Simulation summary

Sr6CSCl6 (P4/mmm, no. 123) was studied in PBEsol, where its cell volume per atom equals 28 Å³/atom.
Within MS-PBEl, Mn2Rh3Ge (P-3m1) (at 6 GPa) is found to have a total magnetic moment per atom of 1.5 μB per atom.
V5Rh6Ni (Immm, no. 71) (-3% [100] uniaxial strain) was studied in HSE06, where its cell volume per atom equals 13 Å³/atom.
Within r2SCAN+rVV10, SnPtSe4 (C2/m) is found to have a cell parameter a of 11.83 Å, a cell parameter along the b axis of 3.780 Å, a c-axis lattice parameter of 6.517 Å, a volumetric mass density of 7.308 g/cm³, an avg. NN distance rNN of 2.552 Å and a conventional-cell β of 100.8 deg.
SeF6 (Im-3m) (at 6 GPa) was studied in r2SCAN, where its calculated band gap equals 5.3 eV.
Within PBEsol, Cu4Hg2SnGeTe8 (Amm2, no. 38) is found to have a cell volume per atom of 29 Å³/atom.
Within HSE06, In2HfBr2I4 (C2/m, no. 12) (biaxial ε∥ = +1.5%, (100) plane) is found to have a maximum first-shell Hf–neighbour separation r_max of 2.863 Å and a relative change in the (100) interplanar spacing of -0.929 %.
Within PBEsol, Ga7AlP2Sb6 (R3m) is found to have a ΔHf of -0.1 eV atom⁻¹.
Within r2SCAN+D3(BJ), SiCl3 (R-3, no. 148) (biaxial ε∥ = -2.4%, (0001) plane) (remark: doubtful) is found to have a hole effective mass (harmonic mean over directions) of 2.393 m_0.
Within r2SCAN, GeSiC (I-4m2, no. 119) (biaxial ε∥ = -1.5%, (001) plane) is found to have a cell parameter a of 3.332 Å, a c-axis lattice parameter of 14.88 Å, a volumetric mass density of 4.534 g/cm³, an avg. NN distance rNN of 2.018 Å, a distance from carbon to the closest atom in its first coordination shell of 1.951 Å and a maximum first-shell C–neighbour separation r_max of 2.019 Å.
LiHfNO (Pmmn) was studied in r2SCAN, where its ΔHf equals -2.5 eV atom⁻¹.
AuAg3 (Pmm2, no. 25) was studied in EAM (force field), where its cell volume per atom equals 17 Å³/atom.
C12H4Br4O2 (P21/c, no. 14) (P = 6 GPa) was studied in HSE06+D3(BJ), where its lowest q = 0 optical phonon frequency ν_opt (minus sign if imaginary) equals 52.18 cm^-1.
Within PET-OMat-S (machine-learned potential), AlB6As7 (R3) is found to have a cell volume per atom of 15 Å³/atom.
Within rev-vdW-DF2, In3Ag2Co2Sb3 (P3m1, no. 156) (-3.6% [1-100] uniaxial strain) (remark: doubtful) is found to have a strain energy per atom of 4.471 meV atom⁻¹.
Within r2SCAN, CoAgCu3 (R3m, no. 160) (biaxial ε∥ = -1%, (0001) plane) is found to have a cell volume per atom of 13 Å³/atom.